Calculated properties

With rev-vdW-DF2, we obtain for an ordered monolayer of the amine C4H11N (R-NH2 → RNH2*, R = butyl) on adsorbate-free W(110) surface (grafting density 4.04 molecules/nm², 2 per simulation cell) (remark: this kind of calculation missed its lab check) a d_SAM (top uncoated-surface atom to top adsorbate atom, excl. H) of 6.0 angstrom.

Calculations on an ordered monolayer of the phosphonic acid C8H19O3P (R-PO(OH)2 → RPO3H* + ½ H2, R = octyl) on adsorbate-free Cu(111) surface (grafting density 4.55 molecules/nm², 1 per simulation cell) with rev-vdW-DF2 (remark: this kind of calculation missed its lab check) yield a d_SAM (top uncoated-surface atom to top adsorbate atom, excl. H) of 12.5 angstrom.